Calculated properties

When Ga diffusion via vacancies in Ni2Si (#62) (Ni sublattice, paired with V_Ni, lattice parameters b < a < c) is calculated with r2SCAN meta-GGA (remark: this method missed its lab check), the Ea for diffusion at constant cv is 1.00 eV.